vdW-DF-cx run on Sb(SeO₃)F₃ (R3̄m, no. 166) finished: sliding energy barrier = 0.60 meV Å⁻², interlayer sliding barrier (at the harder gap if there are two) = 0.91 meV Å⁻²
optB86b-vdW run on GeS (P63mc) finished: sliding energy barrier = 1.46 meV Å⁻², interlayer sliding barrier (at the harder gap if there are two) = 26.68 meV Å⁻²
rev-vdW-DF2 run on Ga₂S₃ (P3̄1m, no. 162) finished: sliding energy barrier = 1.40 meV Å⁻², interlayer sliding barrier (at the harder gap if there are two) = 1.40 meV Å⁻²
r²SCAN+rVV10 run on Cs₆SnO (C2/m, no. 12) finished: sliding energy barrier = 1.24 meV Å⁻², interlayer sliding barrier (at the harder gap if there are two) = 1.24 meV Å⁻²
r²SCAN+D4 run on MoTe₂ (P6̄2c, no. 190) finished: sliding energy barrier = 0.23 meV Å⁻², interlayer sliding barrier (at the harder gap if there are two) = 0.23 meV Å⁻²
r²SCAN+U+rVV10 run on Cu₁₆Al₁₆Si₄O₄₁ (Cm, no. 8) finished: sliding energy barrier = 3.45 meV Å⁻², interlayer sliding barrier (at the harder gap if there are two) = 3.45 meV Å⁻²
r²SCAN+D4 run on Y₃Bi₂I₂ (R3̄m, no. 166) finished: sliding energy barrier = 0.93 meV Å⁻², interlayer sliding barrier (at the harder gap if there are two) = 0.93 meV Å⁻²
r²SCAN+rVV10 run on InGaS₃ (R3m, no. 160) finished: sliding energy barrier = 1.96 meV Å⁻²